According to DFT (r2SCAN), tetragonal TaNi (space group P4/mmm) has an ab-plane electron-phonon resistivity at 300 K of 16.60 μΩ·cm, a c-axis electron-phonon resistivity at 300 K of 15.57 μΩ·cm, an electron-phonon interaction constant lambda of 0.659 and an electron MFP at 300 K of 4.131 nm.